{"formula": "zinc-blende BN", "case": "nitrogen–boron divacancy, charge -1, spin 1/2, about Cs symmetry, nucleus: B with 4 N at 1.48 to 1.60 Å, 3.04 Å from the atom with the most spin, mean of 2 alike", "xc": "HSE06", "nuclear quadrupole coupling constant of ¹¹B [MHz]": -1.18, "η_EFG": 0.13, "atomic spin population (Voronoi partitioning) [electrons]": -0.002, "s contribution to the site's PAW-sphere spin magnetisation [electrons]": -0.001, "p-projected spin magnetization within the atom's PAW sphere [electrons]": -0.003}